DFT results

With ωB97X-D3(BJ), we obtain for the gas-phase protolysis Ni(CH2CHCH2)Cp + HCOOH → Ni(HCOO)Cp + CH3CHCH2 a r_Ni–O (new bond in product 1) of 2.05 Å, a MBO(Ni–O) for the new bond in the first product of 0.95, a Hirshfeld charge q(Ni) in the first product of 0.33 e, a length of the new hydrogen–carbon bond in the second reaction product of 1.10 Å and a Mayer's bond order for the new hydrogen-carbon bond in the second-listed product of 0.96. With ωB97X-D3(BJ), we obtain for the gas-phase protolysis Ni(acac)2 + CH3OH → Ni(CH3O)(acac) + Hacac (Hacac: acetylacetone (enol), acac: acetylacetonate) a r_Ni–O (new bond in product 1) of 1.75 Å, a MBO(Ni–O) for the new bond in the first product of 1.02, a Hirshfeld charge q(Ni) in the first product of 0.42 e, a length of the new hydrogen–oxygen bond in the second reaction product of 1.01 Å and a Mayer's bond order for the new hydrogen-oxygen bond in the second-listed product of 0.86.